1. Ba$_3$Ag$_4$In$_4$ (space group Immm, orthorhombic): r2SCAN 5p-projected electron count per In site in the occupied bands 2.6, indium 5p band centre (filled states only, Fermi level at zero) -1.84 eV
2. Rh$_4$IrZn (space group Pmmm, orthorhombic): r2SCAN CIE L* 91, a* value 0.00, b* value 4, CIE 1976 a,b chroma 4